Calculated properties

Task: estimate the r2SCAN result for PdH (palladium monohydride) (space group Fm-3m) (r2SCAN-optimized geometry) (remark: the lattice has imaginary phonons at 295 K in one or more functionals).
Answer: ballistic conductance per unit area across the (001) plane 0.839 ×10¹⁵ S/m², ballistic conductance per unit area across the (110) plane 0.844 ×10¹⁵ S/m² and ballistic conductance per unit area across the (111) plane 0.824 ×10¹⁵ S/m²

Task: estimate the LAK on r2SCAN geometries result for an O atom (bonded to 3 In; 3.33 Å from the defect) at an O vacancy (charge +2; the missing O was bonded to 1 In, 1 Ga and 2 Zn; nearest metals Zn at 2.4 Å, In at 2.4 Å, Zn at 2.6 Å, Ga at 2.8 Å and Ga at 3.6 Å) in non-crystalline In–Ga–Zn oxide with [In]:[Ga]:[Zn] = 1:1:2 (remark: such values missed their lab check; a learned potential made the glass; includes a lasting rearrangement of the glass).
Answer: ¹⁷O NMR quadrupolar coupling parameter C_Q 2.83 MHz

Task: estimate the r2SCAN+rVV10 result for the etch step (*Ge)(*GeH)(*Si)Si(OH) + HF(g) + HF(g) → (*Ge)(*GeH)SiF(OH) + *SiH + HF(g) (HF breaking the Si-Si back bond, with a second HF as the proton's relay) on Si0.5Ge0.5(100), with OH on each dimer's Si and H on its Ge, on alternate sides of the row (at the Si that starts bonded to O at 1.66, Si at 2.36, Ge at 2.40 and Ge at 2.47 Å, whose 2.36 Å bond breaks, 1.22 nm² cell) (remark: one random arrangement of the alloy).
Answer: post-reaction outward dipole of the simulation cell minus that of the pre-reaction surface (any gas-phase product excluded) -0.15 e Å

Q: What does HSE06 on r2SCAN geometries give for a Zn atom (bonded to 4 O; 3.56 Å from the defect) at interstitial H (charge -1; as a hydroxyl; nearest metals Zn at 2.4 Å, Zn at 2.5 Å, In at 2.7 Å, Zn at 2.9 Å and Zn at 3.3 Å) in non-crystalline In–Ga–Zn oxide with [In]:[Ga]:[Zn] = 5:1:6 (remark: such values missed their lab check; a learned potential made the glass; it may ionize in a larger cell; metals trap two of the electrons, and in HSE06 such forms are almost never as stable as charge +1)?
A: The ⁶⁷Zn NQCC (C_Q) is 23.5 MHz.

Q: What does rev-vdW-DF2 give for the reaction Al(CH3)2ClF* → Al(CH3)2Cl* + F* on Al/Ir-terminated IrAl(110) (remark: this method missed its lab check)?
A: The transition-state energy relative to the adsorbed reactant is 1.03 eV.

Q: What does r2SCAN give for Al_W at the (112)[1-10] symmetric tilt grain boundary in C11b WSi2 (solute coverage of one atom per 0.82 nm²) (remark: not checked against measurements)?
A: The ΔE_seg for the lowest-energy segregation site, bulk WSi2 substitutional reference (negative = attractive) is -1.60 eV.

Q: What does r2SCAN give for a single interstitial Mg atom in a-MgAl2O4 (averaged over the lowest-energy site in each cell) (remark: not checked against measurements; a learned potential made the glass; charge or spin leaves the guest in some cells; a charge between them is left out, as it didn't stay on the guest)?
A: The (+2/0) level relative to the valence band maximum is 3.56 eV.

Task: estimate the B2GP-PLYP-D3(BJ)//ωB97X-D3(BJ) result for the reaction IrF(CO)2(g) → Ir(CO)2(g) + F(g) (remark: not checked against measurements).
Answer: bond cleavage energy at 0 K 4.73 eV

Task: estimate the optB88-vdW//rev-vdW-DF2 result for scission of surface-bound CH2NH into surface-bound CH2 and NH on the Al/Co termination of CoAl(110) (remark: not checked against measurements).
Answer: reaction energy at infinite separation of the adsorbed species -0.12 eV

Q: What does ωB97X-D3(BJ) give for the vapor-phase reaction of the amidinate Rh(Me-amd)(CO) with H2O yielding RhH(Me-amd)(OH)(CO) (Me-amd: N,N'-dimethylacetamidinate)?
A: The Hirshfeld charge of Rh in the first reactant is 0.21 e, the length of the oxygen–hydrogen bond that reacts in the second reactant is 0.96 Å, the Mayer bond order in reactant 2 of the O–H bond involved in the reaction is 1.00 and the O Hirshfeld charge (reactant 2) is -0.33 e.

Q: What does LAK on r2SCAN geometries give for an O atom (bonded to 2 In and 1 Ga; 3.15 Å from the defect) at interstitial H (charge +1; as a hydroxyl; nearest metals Ga at 2.4 Å, In at 2.5 Å, Zn at 2.6 Å, In at 2.6 Å and Zn at 3.0 Å) in non-crystalline In–Ga–Zn oxide with [In]:[Ga]:[Zn] = 2:1:1 (remark: such values missed their lab check; a learned potential made the glass)?
A: The ¹⁷O NMR quadrupolar coupling parameter C_Q is 4.47 MHz.

Q: What does r2SCAN-D4//ωB97X-D3(BJ) give for the gas-phase ion-pair process e⁻ + RuCl3(OH) → RuCl3⁺ + OH⁻ + e⁻ (remark: not checked against measurements)?
A: The thermodynamic threshold (T = 0 K) is 10.28 eV.

Q: What does PBEsol ΔSCF on r2SCAN+rVV10 geometries give for an F atom (bonded to Si, and to Al of the surface; F-Si 1.89 Å, F-surface Al 1.76 Å) of intact adsorbed SiF4 on clean (0001) face of Al2O3 in the alpha phase (0.73 nm⁻² coverage) (remark: its lab check passed, but had no case like this; partly dissociated, with a bond stretched by over 18%; a bond of the surface opens)?
A: The F 1s XPS peak position on a binding-energy scale zeroed at the adsorbate-free surface's vacuum level and calibrated with one measured line is 692.10 eV.

Q: What does ωB97M-V//r2SCAN+rVV10 give for Si(OEt)4 adsorbed on bare monoclinic ZrO2(-111) (molecularly adsorbed at 0.75 per nm²) (remark: not checked against measurements)?
A: The ΔE_ads (negative means binding) is -3.42 eV.

Q: What does r2SCAN with semicore states give for an O atom (bonded to 1 In, 1 Ga and 2 Zn at 1.94 to 2.24 Å) in non-crystalline In–Ga–Zn oxide with [In]:[Ga]:[Zn] = 3:1:2 (quenched structure 1, no defects) (remark: such values missed their lab check; a learned potential made the glass)?
A: The ¹⁷O NMR quadrupolar coupling parameter C_Q is 2.92 MHz.

Q: What does transition-state theory on r2SCAN+rVV10 give for the reaction Ru(dmbd)(CO)2* + H2 → Ru(dmbd)(CO)2(H2) (which leaves the surface) on β-Si3N4(0001) with 6.0 OH and 6.0 NH per nm², carrying the product of Ru(dmbd)(CO)3 → Ru(dmbd)(CO)2* + CO (1.50 nm² surface unit cell, gas-phase pressure of 10 Pa) (remark: not checked against measurements; the saddle may be that of another motion; the slab has a lower form)?
A: The Arrhenius activation energy of the reaction from the adsorbed state at 250 °C is 0.48 eV, the log10 A (s⁻¹), reaction from the adsorbed state, 250 °C is 12.4, the lg(k/s⁻¹) for the reaction starting from the adsorbed state, 250 °C is 7.9, the log kb (base 10, backward reaction, s⁻¹) at 250 °C is 7.9 and the log10 of the reaction probability per surface collision at 250 °C is -5.1.

Task: estimate the r2SCAN result for a Ga atom (bonded to 5 O; 2.76 Å from the defect) at an O vacancy holding one H (charge +1; as H on metal; the missing O was bonded to 1 In and 2 Ga; nearest metals Ga at 1.7 Å, In at 2.0 Å, Ga at 2.8 Å, Ga at 2.9 Å and Ga at 3.3 Å) in non-crystalline In–Ga–Zn oxide with [In]:[Ga]:[Zn] = 2:3:1 (remark: not checked against measurements; a learned potential made the glass; without the cell's charged background, about 0.2 eV higher per unit of positive charge; with the core hole its sign may differ).
Answer: Ga 1s binding energy shift without final-state effects, relative to the Ga average in the defect-free film -0.14 eV and change in the atom's initial-state Ga 1s binding energy on introducing the defect -0.16 eV

Q: What does transition-state theory on optB88-vdW//r2SCAN+rVV10 give for HCOOH adsorbed on bare Ru(0001) (1.01 nm² cell, gas at 10 Pa) (remark: not checked against measurements)?
A: The log10(equilibrium coverage) of the molecularly adsorbed species at 250 °C, as a fraction of sites and with reactions neglected is -4.6.

Task: estimate the r2SCAN result for an O atom (bonded to 1 In and 2 Zn; 3.22 Å from the defect) at an O vacancy holding one H (charge +1; as H on metal; the missing O was bonded to 1 In and 3 Zn; nearest metals Zn at 1.8 Å, Zn at 2.0 Å, In at 2.2 Å, Zn at 2.6 Å and Ga at 3.3 Å) in a-InGaZnO4 (remark: such values missed their lab check; a learned potential made the glass).
Answer: ¹⁷O NMR quadrupolar coupling parameter C_Q 5.29 MHz and electric-field-gradient (EFG) asymmetry η 0.53

Task: estimate the PBEsol (partly with r2SCAN force constants) + T-matrix and Boltzmann transport result for chlorine incorporated on the phosphorus sublattice in zinc blende indium(III) phosphide (q = +2, without phonon-carrier scattering) (remark: the same calculation in r2SCAN missed its lab check on dopants that give free carriers; the defect's scattering is probably a little low).
Answer: κ_lat(300 K) at a defect concentration of 1×10¹⁷ cm⁻³ 50.8 W/(m K), lattice thermal conductivity κL (300 K, 1e18 defects/cm³) 48.0 W/(m K), κph (T = 300 K, n_def = 1 × 10¹⁹ cm⁻³) 35.8 W/(m K), 300 K lattice thermal conductivity at a defect density of 1E20 cm-3 18.5 W/(m K) and lattice part of the thermal conductivity at 300 K with 1 × 10²¹ defects per cm³ 8.07 W/(m K)

Q: What does r2SCAN give for an oxygen vacancy paired with the hydrogen interstitial in beta-gallia (space group C2/m) (O sublattice position coordinated by 3 Ga atoms, mean separation 1.91 Å, total spin magnetization 0 μB (charge state +3), 1 μB (charge state +2), metastable state of the +3 defect) (remark: it has rearranged away from the named sites; one charge is never the lowest (negative U); the pair isn't bound at some charges; one vibration describes it poorly; the host also self-traps holes; from an extrapolated curve; such barriers missed their lab check, and real ones can be far lower)?
A: The ΔEb for h⁺ capture (Marcus), initial charge state +2 is 0.02 eV.

Task: estimate the rev-vdW-DF2 on r2SCAN+rVV10 geometries result for one He atom in porous organosilicate glass (SiCOH) with a CH3:Si ratio of 2:3 (Si27C18O45H54 model) (remark: not checked against measurements; the glass is a bond-switching model).
Answer: E_sol (most stable site, vs. free gas, < 0 if bound, median of 5 cells) -0.04 eV

Q: What does rev-vdW-DF2 give for N/W(110) (5.3 N/nm² adlayer (3 per cell), weakest-bound atom in its most stable position, in the presence of the other adatoms)?
A: The N z-coordinate relative to the top atoms of the clean slab (positive towards vacuum) is 1.12 Å, the d_min(N–W) is 1.96 Å, the distance between N and its nearest N neighbour in the adsorbed layer is 3.36 Å and the QTAIM charge of N is -1.23 e.

Q: What does ωB97M-V//ωB97X-D3(BJ) give for the reaction SnCl(OH)3(g) → Sn(OH)3(g) + Cl(g) (remark: not checked against measurements)?
A: The bond cleavage energy at 0 K is 3.73 eV.

Task: estimate the r2SCAN result for Ag impurity in CoSi2 (cobalt disilicide) (space group Fm-3m) (chemical-potential range limited by precipitation of the pure elements or by vacancies forming spontaneously, without other compounds as competing phases) (remark: not checked against measurements; this route is in doubt).
Answer: equilibrium interstitial diffusion activation energy Q in the Co-rich limit, measured from its lowest-energy site 3.20 eV and equilibrium interstitial diffusion activation energy Q in the Si-rich limit, measured from its lowest-energy site 3.76 eV

Task: estimate the rev-vdW-DF2//r2SCAN+rVV10 result for the reaction O-H* + MoO2Br2 → O-MoO2Br* + HBr on amorphous SiO2 with 4.1 OH per nm² (1.45 nm² cell) (remark: not checked against measurements; one patch of a glass that a learned potential made; the slab has a lower form).
Answer: ΔE_rxn (separated reactants → adsorbed products) -0.08 eV, ΔE_rxn (separated reactants → separated products) 0.26 eV and energy required to desorb the gaseous product 0.34 eV

Q: What does r2SCAN-D4/SMD//B3LYP-D4 give for Si-O bond breaking by H3PO4 in the water-solvated Si(CH3)3-OH cluster model of a low-permittivity organosilicate (3 additional explicit water molecules, 1 M etchant, direct pathway without adduct formation) (remark: this method missed its lab check; a structure keeps a stray imaginary mode)?
A: The Gibbs energy of the transition state relative to the separated reactants (Si-O forms and Si-O breaks, 25 °C) is 94.0 kJ/mol.

Q: What does PBEsol on r2SCAN geometries give for the model's only Mo atom bonded to eight Mo and two O in the electrode in a stack of Mo(110)/a-SiO2/Mo(110) stack with 1.8 extra O atoms per nm² (remark: atoms' shifts narrowly missed their lab check; one small model of the interface; the stack has a lower, rebuilt form)?
A: The Mo 3d ΔBE (initial state, ref. mean line inside the electrode) is 0.27 eV.

Task: estimate the LC-ωPBE-D3(BJ)/SMD//B3LYP-D4 result for F⁻ attack on a SiF3-OSi(OH)3 cluster representing SiO2 with Si–O bond rupture in aqueous medium (1 M etchant, 3 more waters treated explicitly, associative channel) (remark: this method missed its lab check).
Answer: ΔG of the reactant complex vs. separated reactants (25 °C) 21.6 kJ mol⁻¹, G(first intermediate, adduct) − G(separated reactants) at 25 °C -35.9 kJ mol⁻¹, Gibbs free energy change ΔG on going from the separated reactants to the second TS (Si–O bond formation) at 25 °C -5.7 kJ mol⁻¹, G_rel of intermediate 2 (adduct, 25 °C, reference: reactants at infinite separation) -26.0 kJ mol⁻¹, ΔG(separated reactants → TS3) at 25 °C with 3 H transfers in TS3 2.0 kJ mol⁻¹ and ΔG(INT3, adduct) vs. separated reactants at 25 °C -7.2 kJ mol⁻¹

Task: estimate the LAK ΔSCF on r2SCAN geometries result for an O atom (bonded to 1 Si at 1.73 Å and 3 Hf at 2.26 to 2.27 Å; bonded to the added Si; 4.4 Å into the monoclinic HfO2(010) from the electrode's outer plane) at Si on Hf's site (3.4 Å into the monoclinic HfO2(010) from the electrode's outer plane) in a stack of TiN(001)/monoclinic HfO2(010)/TiN(001) capacitor with excess oxygen (7.5 atoms/nm²) (remark: atoms' shifts narrowly missed their lab check; one small model of the interface; the oxide's binding energies are probably too high).
Answer: O 1s XPS peak position in binding energy (EF = 0, calibrated to one measured peak) 531.75 eV

Q: What does HISS give for arsenic incorporated on the hafnium sublattice in monoclinic hafnium dioxide (overall spin moment 0 μB when the defect charge is -3, 1 μB when it is -4) (remark: one charge is never the lowest (negative U); the same atoms are lower as another defect; it has rearranged away from the named sites; this method missed its lab check)?
A: The (-3/-4) level relative to the valence band maximum is 6.29 eV and the (-3/-4) level's depth below the conduction band minimum is 0.28 eV.

Task: estimate the LAK on r2SCAN geometries result for an O atom (bonded to 2 In and 1 Zn at 1.98 to 2.09 Å) in non-crystalline In–Ga–Zn oxide with [In]:[Ga]:[Zn] = 4:1:1 (quenched structure 1, no defects) (remark: such values missed their lab check; a learned potential made the glass).
Answer: ¹⁷O NMR quadrupolar coupling parameter C_Q 5.73 MHz